{"formula": "bare β-Si3N4(0001)", "case": "F atom (in C4F5; bonded to C, and to Si of the surface) of reacted octafluorocyclobutane (split into C4F5 (on N and Si) and 3 × F (on Si)), coverage 0.67 per nm²", "xc": "r2SCAN ΔSCF on r2SCAN+rVV10 geometries", "remark": "its lab check passed, but had no case like this; the surface is metastable, as it has a lower form; other products may be lower", "BE(F 1s) relative to E_vac of the surface prior to adsorption (single-line experimental calibration) [eV]": 693.54}
{"formula": "amorphous HfO2 surface at a coverage of 6.7 F atoms per nm²", "case": "F atom (bonded to W; one of 3 alike) of intact adsorbed WF6, coverage 0.84 per nm²", "xc": "HSE06 ΔSCF on r2SCAN+rVV10 geometries", "remark": "its lab check passed, but had no case like this; one small patch, and a learned potential made the glass; the surface is metastable, as it has a lower form; a bond of the surface opens", "BE(F 1s) relative to E_vac of the surface prior to adsorption (single-line experimental calibration) [eV]": 690.83}